Calculated properties

* t-hafnium(IV) oxide(100) surface, 7.1-Å-thick slab: PBE0@PBE calculated energy band gap 6.3 eV [measured: bulk HfO2 (monoclinic, P21/c): band gap 5.7 eV]
* TiAu4 (I4/m), (110) surface, 9.1 Å film: r2SCAN average nearest-neighbor distance ⟨d_NN⟩ 2.775 angstrom, slab thickness d between the centres of the outermost atoms 8.127 angstrom, closest atom–atom distance 2.718 angstrom
* tetragonal silicon(IV) sulfide(110) surface (I-42d, No. 122), 17.1-Å-thick slab: LDA γ_surf 0.8 J m-2
* S-phase MgCuAl2(010) surface, 4.6-Å-thick slab: r2SCAN (remark: doubtful: it includes the strain energy of another functional's geometry) γ_surf 1.1 J m-2
* FeCoF4 (Cmmm), neutral Co vacancy, 24-atom cell: PBE (remark: doubtful: the moment doesn't fit the electron count, so bands are partly filled on this k-mesh) total magnetic moment per cell 8.876 μ_B, maximum spin magnetic moment on a single atom 3.876 μ_B
* tetragonal YNi2Ge2(100) surface (I4/mmm, No. 139), 8.1-Å-thick slab: r2SCAN γ_surf 1.6 J m-2
* orthorhombic LiCuHf2Se5 (Cmcm, No. 63), isolated sheet, thickness of 2 layers: PBE+D3(BJ) energy of cleavage 0.6 J m-2
* CuPt-ordered In0.5Ga0.5Sb (R3m, No. 160): PET-OMat-S+D3(BJ) (machine-learned potential) V/N 32 Å^3/atom
* LaYS3 (P3m1), (11-20) surface, 4.5 Å film: PBEsol γ_surf 0.6 J m-2
* CoCu3Al2 (R-3m): PET-OMat-S (machine-learned potential) V/N 15 Å^3/atom
* HgZn7Se4S4 (Pm): PBE reciprocal of the direction-averaged inverse hole effective mass 0.302 m0, mixing energy relative to HgZn7S8 and HgZn7Se8 in the Pm structure 4.889 meV/atom
* tetragonal Hf2Pd(100) surface (I4/mmm, No. 139), 4.9-Å-thick slab: BLYP (remark: doubtful: it includes the strain energy of another functional's geometry) γ_surf 1.7 J m-2
* CoNi (R-3m), neutral Co vacancy, 32-atom cell: r2SCAN DOS near E_F (about ±0.4 eV) 1.017 states/eV per atom, spin polarisation near the Fermi level -75.20 %, total magnetic moment per cell 39.08 μ_B, maximum spin magnetic moment on a single atom 1.956 μ_B
* trigonal ordered Ge0.25Si0.75(11-20) surface (P3m1, No. 156), hydrogen-terminated film, 9.6 Å thick: LDA slab thickness between the outermost non-H nuclei 7.728 angstrom, minimum pair distance r_min (H atoms omitted) 2.332 angstrom
* zinc blende cadmium monosulfide(110) surface (F-43m, No. 216), 12.6-Å-thick slab: PET-OMat-S (machine-learned potential) γ_surf 0.4 J m-2
* TaPtS3Te, isolated sheet: r2SCAN (remark: doubtful) work function 5.1 eV
* Zr2Te2P, sheet: LDA work function 5.3 eV
* cubic ordered Zn0.5Cd0.5Ni2O4 (F-43m, No. 216): PBE (remark: doubtful: it includes the strain energy of another functional's geometry) mixing energy relative to ZnNi2O4 and CdNi2O4 in the Fd-3m structure 12.32 meV/atom
* rhombohedral YLu2ScO6 (R3, No. 146): HSEsol calculated energy band gap 5.8 eV
* In3GaO6 (R3), neutral In vacancy (site 1 of 3), 40-atom cell: PBE mean outward relaxation of the nearest neighbours around the defect 0.161 angstrom, largest host-atom relaxation distance 0.215 angstrom
* L12 TiPd3 (Pm-3m), (111) surface, 8.9 Å film: PBE DOS near E_F (about ±0.2 eV) 0.453 states/eV per atom
* tetragonal Zr2Fe (I4/mcm, No. 140): r2SCAN ΔH_f 0.0 eV atom⁻¹
* C54 TiSi2 (Fddd), (100) surface, 4.8 Å film: PBE (remark: doubtful: it includes the strain energy of another functional's geometry) γ_surf 2.0 J m-2
* Ir2Ni, (0001) film, about 13 Å thick ({111} on the underlying cubic axes): PBEsol net spin moment 0.2 μ_B/atom
* monoclinic In5GaPSbAs4 (Cm, No. 8): SevenNet-l3i5 (machine-learned potential) arithmetic mean of the Voigt and Reuss shear moduli 21.82 GPa, Young's modulus (Voigt–Reuss–Hill average) 56.73 GPa, max. Γ phonon freq. (computed cell) 305.9 cm-1, mixing energy relative to In5GaPSb5 and In5GaPAs5 in the Cm structure 9.638 meV/atom
* monoclinic HfTaTiVSi8 (Cm, No. 8): PBEsol mean nearest-neighbour (NN) distance of hafnium for a coordination number of 10 2.713 angstrom, mean nearest-neighbour (NN) distance of tantalum for a coordination number of 10 2.675 angstrom
* rhombohedral BaCu2Ga(11-20) surface (R-3m, No. 166), 6.5-Å-thick slab: r2SCAN+D3(BJ) DOS near E_F (about ±0.2 eV) 0.754 states/eV per atom
* cubic aluminum monophosphide: LDA calculated energy band gap 1.5 eV [measured: band gap 2.45 eV (300 K)]
* zinc blende cadmium(II) telluride (F-43m, No. 216), Mn_Cd defect, 1/16 substitution: PBEsol total magnetic moment per cell 5.002 μ_B, maximum spin magnetic moment on a single atom 4.150 μ_B
* WTaS4 (P-3m1), neutral Ta vacancy, 48-atom cell: PBE+D3(BJ) mean outward relaxation of the nearest neighbours around the defect 0.023 angstrom, largest host-atom relaxation distance 0.069 angstrom
* monoclinic CdSnGe2O7 (C2, No. 5): MACE-MPA-0 (machine-learned potential) ΔH_f -1.7 eV atom⁻¹
* rhombohedral Ti2NO (R-3m, No. 166): BLYP (remark: doubtful: it includes the strain energy of another functional's geometry) ΔH_f -2.1 eV atom⁻¹